Calculated properties

* Rh4Co [I4/m, #87]: MACE-MPA-0 (machine-learned potential) shear modulus (VRH average) 136.5 GPa, Young's modulus E in the Hill approximation 349.6 GPa, elastic constant C11 419.9 GPa, elastic constant C12 171.8 GPa, elastic constant C13 203.1 GPa, elastic constant C33 395.1 GPa
* In3PAs2 [Imm2, #44]: DFT (PBEsol) shear modulus (VRH average) 28.02 GPa, Young's modulus E in the Hill approximation 72.56 GPa, VRH Poisson's ratio 0.295, empirical Vickers hardness estimate 4.231 GPa, longitudinal wave speed c_L in a polycrystal 4.247 km/s, transverse acoustic velocity v_T in polycrystalline form 2.291 km/s
* Ba3RaF8 [Pm-3m, #221]: r2SCAN-L directional harmonic mean hole mass ⟨1/m_h*⟩⁻¹ 3.166 m0, energy of mixing ΔE_mix (reference states: RaF2 and BaF2, both in space group Fm-3m) 2.844 meV per atom
* GaCl [Cmcm, #63], +1.6% [001] uniaxial strain, lateral dimensions fixed: rVV10 (remark: without LO-TO splitting) ω_max(Γ) 283 1/cm
* ordered Zr0.5Ti0.5Ni3 [Cmmm, #65]: AM05 average DOS within approximately ±0.4 eV of the Fermi level 0.970 states/eV per atom
* Mg2Hg4SeS5 [Cm]: SOGGA V/N 24.7 Å3/atom
* Mg2CuGaSe4 [I-42m, #121], +1.6% strain applied along the [110] axis: DFT (PBEsol) (remark: without LO-TO splitting) ω_max(Γ) 297 1/cm
* Ba2SrCaS4 [P2/m, #10], +1.5% strain applied along the [100] axis: sX-LDA theoretical minimum direct band gap 2.567 eV, E(ε) − E(0) 1.220 meV per atom, applied uniaxial stress (σ > 0 for tension) 1.075 GPa
* ScAgIn [Amm2, #38]: PET-OMat-S (machine-learned potential) formation energy from the elements -0.35 eV/atom
* CdScAu2Si2 [P-6m2]: SCAN (remark: doubtful: it includes the strain energy of another functional's geometry) formation energy from the elements -0.53 eV/atom
* Ti3N [P6322, #182]: PBEsol+DMFT largest long-lived d-shell local moment in the paramagnetic state 0.104 μB, maximum instantaneous local moment of a d shell 1.596 μB, mass enhancement factor 1.222
* Ni5Si [Cmmm, #65]: PBEsol+SOC net spin moment 0.04 μB per atom
* MgZr3O [Pm-3m, #221]: MS2 theoretical electronic band gap 0.00 eV
* Al6NP2As3 [P3m1]: PET-OMat-S (machine-learned potential) elastic constant C44 32.88 GPa, VRH Poisson's ratio 0.378, empirical Vickers hardness estimate 3.152 GPa, longitudinal wave speed c_L in a polycrystal 5.819 km/s, transverse acoustic velocity v_T in polycrystalline form 2.575 km/s, θ_D from elastic constants 317.0 K
* Zr3WO8 [P1, #1]: PET-MAD-S 1.6 (machine-learned potential) (remark: doubtful: the cell and its end members may not have kept one structure) energy of mixing ΔE_mix (reference states: ZrO2 and WO2, both in space group P21/c) 75.25 meV per atom
* HgZnCdSe3 [Cc, #9], +1% strain applied along the [010] axis: HSE06 hybrid DFT distance from zinc to the furthest atom in its first coordination sphere 2.495 angstrom, mean lateral strain ε_lat -0.331 %